{"formula": "LaCr2AmO6", "sg": "Pmc21", "xc": "r²SCAN+U", "electron mass parallel to the b-axis [m_0]": 9.5, "electron effective mass along c [m_0]": 14}